Simulation summary

| Formula | Space group | Method | abs(C$_{Q}$) for Ni [MHz] | Highest-frequency Ni NQR line [MHz] |
|---|---|---|---|---|
| monoclinic Li1 Ni1 O10 Si4 | P2/c, no. 13 | r2SCAN+U | 14.3 | 7.80 |
| orthorhombic Ir2 Ni1 Sr2 | Immm, no. 71 | r2SCAN meta-GGA | 12.5 | 6.80 |